Calculated properties

Ag2TeO3 (space group P21/c) by HSE06 → computed E_g 3.29 eV
Hf3O5 (space group I-4m2, no. 119) by r2SCAN → computed E_g 0.94 eV
magnesium metasilicate (space group Fmmm, no. 69) by DD-RSH-CAM → computed E_g 9.56 eV [experiment: MgSiO3 (enstatite, Pbca): band gap 8.8 eV (300 K, normal-incidence specular reflectance)]
TiCa3O5 (space group R-3m, no. 166) by r2SCAN → computed E_g 4.09 eV
zirconium(IV) fluoride (space group Cmcm, no. 63) by HSE06 → computed E_g 7.25 eV
Pd2NpSb (space group Fm-3m, no. 225) by r2SCAN+rVV10 → computed E_g 0.00 eV
LiPN2 (space group I-42d, no. 122) by HSE06 → computed E_g 5.14 eV
aluminium nitride (space group P3m1, no. 156) by HSE06 → computed E_g 5.14 eV [experiment: AlN (phase not stated): band gap 6.2 eV (extrapolated to 0 K, Varshni fit)]
C5H4 (space group P1, no. 1) by HSE06 → computed E_g 0.99 eV
InSc3LaN5 (space group P1, no. 1) by r2SCAN → computed E_g 0.36 eV
rhombohedral indium(II) selenide by evGW0 → computed E_g 1.52 eV [experiment: band gap 1.32 eV (rhombohedral, indirect)]
NbTa2O8 (space group P1, no. 1) by r2SCAN → computed E_g 2.77 eV